Calculated properties

formula & system & method & remark & result \\
\hline
bare (100) face of Si$_{0.5}$Ge$_{0.5}$ reconstructed into a p(2×2) pattern of tilted dimers & recoil ejection of Ge from the surface, PKA: Ge with 3 Ge–Si bonds to the surface, depth from topmost atom: 0.05 Å, direction: outward normal, cell: 1.22 nm², temperature: 0 K & r2SCAN molecular dynamics & not checked against measurements; a weaker kick sends it skimming sideways, and might free it in the end & recoil energy threshold 8.02 eV; recoil threshold energy normalised by the frozen-atom removal energy 1.38 \\
HfO$_2$/SiO$_2$/Si(001) & O atom (bonded to 2 Si at 1.62 to 1.63 Å with an angle of 139°; 2.9 Å from the defect's centre; 0.7 Å into the amorphous SiO2 from the Si/SiO2 interface at the channel's upper face) at a Si dangling bond (backed by two Si and one O) with added SH (charge 0; at the Si/SiO2 interface at the channel's upper face) in a stack & PBEsol ΔSCF on HSE06 geometries & atoms' shifts narrowly missed their lab check; one small model of the interface & O 1s XPS chemical shift from the mean line inside the amorphous SiO$_2$ on the top face of the channel in the defect-free stack -0.55 eV; initial-state part of the O 1s CLS referenced to the defect-free amorphous SiO$_2$ mean line on the channel's upper face -0.02 eV; final-state contribution to the O 1s core-level shift, referenced to the mean line in the defect-free amorphous SiO$_2$ on the channel's upper face -0.53 eV \\
hydroxylated rutile SnO2(110), with 4.7 terminal OH and 4.7 bridging OH per nm² & etch step *Sn + *OH + HBr(g) → *Sn-Br + H2O(g) (HBr turning OH into H2O), in-plane cell area of 1.29 nm² & HSE06-D3(BJ)//r2SCAN+rVV10 & sensitive to the slab's thickness; the saddle covers only a later part of the step & calculated thin-slab energy gap at the reaction saddle point, taking surface states into account 1.84 eV \\
amorphous In-Ga-Zn oxide (In:Ga:Zn = 2:1:3) & O atom (of a hydroxyl; neighbours Zn at 1.99 Å (which has 4 O), Zn at 2.13 Å (4 O), Zn at 2.16 Å (5 O); H at 0.987 Å; 0.99 Å from the defect) at interstitial H (charge +1; as a hydroxyl; nearest metals Zn at 2.3 Å, Zn at 2.5 Å, Zn at 2.5 Å, Zn at 2.6 Å and Ga at 2.8 Å), 1 eV broadening, energy scale calibrated to ZnO's measured peak & LAK with a full core hole on r2SCAN geometries & not checked against measurements; a learned potential made the glass & oxygen K-edge photoabsorption cross section at peak 1 of 2 1.28 Mb; oxygen K-edge photoabsorption cross section at peak 2 of 2 1.19 Mb \\